{"compound": "PrBO3", "space_group": "Pnma", "system": "Si on B's site", "method": "r2SCAN with HSE06 band edges", "emission width at 300 K (hole capture at charge 0) [eV]": 0.86}
{"compound": "wurtzstannite Cu2CdGeS4", "system": "Sb substituting for Ge", "method": "r2SCAN with HSE06 band edges", "emission width at 300 K (hole capture at charge 0) [eV]": 0.30}
{"compound": "MgAl2TiO6", "space_group": "R3", "system": "Mg on Al's site, site 3a at 0 0 0.71", "method": "r2SCAN with HSE06 band edges", "remark": "further charges may be stable", "emission width at 300 K (electron capture at charge 0) [eV]": 0.72}
{"compound": "skippenite (Bi2TeSe2)", "system": "Sn substituting for Bi", "method": "r2SCAN+rVV10 with HSE06 band edges", "remark": "further charges may be stable", "emission width at 300 K (electron capture at charge 0) [eV]": 0.26}